* Sn2In2AuAg (space group P-4m2): RPA@r2SCAN ΔE_mix vs. F-43m AgInSn and F-43m AuInSn 6.629 meV/atom
* Sn4In4AuAg3 (space group P-43m): GGA-PBEsol ΔE_mix vs. F-43m AgInSn and F-43m AuInSn 1.694 meV/atom